Computed values

formula & symmetry & system & theory & distance from the W atom to its nearest neighbour, S (charge +3) [Å] & distance from the W atom to its nearest neighbour, S (charge +2) [Å] & distance from the W atom to its nearest neighbour, S (charge +1) [Å] \\
\hline
wurtzite CdS & P63mc & interstitial W & r2SCAN+rVV10 & 2.56 & 2.54 & 2.35 \\